According to PBEsol, the (110) surface of Mg3Au2In (Pmc21) (4.0 Å film) has a specific surface energy of 0.89 J m⁻².